First-principles data

We ran hybrid DFT (HSE06) on MgZn3Se4 (space group I-42m) and found that its computed E_gap is 2.68 eV.